First-principles data

When the jump of one solute Ag atom into a neighboring Mo vacancy in Mo (space group Im-3m) (2.73 Å jump with fractional vector 0.5, 0.5, 0.5) is calculated with GGA-PBEsol (remark: not checked against measurements), the migration barrier is 0.60 eV.

When the jump of one solute Sn atom into a neighboring Au vacancy in Au (space group Fm-3m) (2.92 Å jump with fractional vector 0, 0.5, 0.5) is calculated with GGA-PBEsol (remark: not checked against measurements), the migration barrier is 0.47 eV.

We ran r²SCAN on the hop of a single Mn impurity into an adjacent Rh vacancy in metallic rhodium (space group Fm-3m, cubic) (2.69 Å jump with fractional vector 0, 0.5, 0.5) (remark: not checked against measurements) and found that its migration barrier is 0.95 eV.

When the hop of a single Ta impurity into an adjacent Ir vacancy in iridium (space group Fm-3m, cubic) (2.72 Å jump with fractional vector 0, 0.5, 0.5) is calculated with GGA-PBEsol (remark: not checked against measurements), the migration barrier is 2.39 eV.

When the jump of one solute Al atom into a neighboring Ag vacancy in Ag (space group Fm-3m) (2.9 Å jump with fractional vector 0, 0.5, 0.5) is calculated with RPBE (remark: not checked against measurements), the migration barrier is 0.42 eV.

We ran GGA-PBEsol on a single Si self-diffusion hop by the vacancy mechanism in platinum monosilicide (space group Pnma, orthorhombic) (2.86 Å jump with fractional vector -0.36, -0.5, -0.17) (remark: not checked against measurements; the crystal distorts easily, so it may depend on the cell) and found that its migration barrier is 1.08 eV.

We ran r²SCAN on the jump of one host Al atom into a neighboring Al vacancy in Al6Re (space group Cmcm) (2.51 Å jump with fractional vector 0, -0.26, -0.2, from the 8f Al site to an equivalent one) (remark: not checked against measurements) and found that its migration barrier is 0.70 eV.

When a single Al self-diffusion hop by the vacancy mechanism in lithium aluminide (space group Fd-3m, cubic) (2.75 Å jump with fractional vector -0.25, 0.25, 0.25) is calculated with r²SCAN (remark: not checked against measurements), the migration barrier is 1.01 eV.

We ran GGA-PBEsol on the hop of a single Mg impurity into an adjacent Al vacancy in aluminium (space group Fm-3m, cubic) (2.83 Å jump with fractional vector 0, 0.5, 0.5) (remark: not checked against measurements) and found that its migration barrier is 0.45 eV.

We ran RPBE on the hop of a single V impurity into an adjacent Ru vacancy in ruthenium metal (space group P6_3/mmc, hexagonal) (2.7 Å jump with fractional vector 1, 1, 0) (remark: not checked against measurements) and found that its migration barrier is 1.29 eV.

When a single Al self-diffusion hop by the vacancy mechanism in YAl3 (space group P6_3/mmc, hexagonal) (3.56 Å jump with fractional vector 0.57, 0.57, 0) is calculated with r²SCAN (remark: not checked against measurements), the migration barrier is 2.13 eV.

When a single Al self-diffusion hop by the vacancy mechanism in TiAl2 (space group Cmmm, orthorhombic) (2.71 Å jump with fractional vector 0.5, -0.15, 0, from the 4j Al site to an equivalent one, with the a axis shorter than b) is calculated with r²SCAN (remark: not checked against measurements), the migration barrier is 0.73 eV.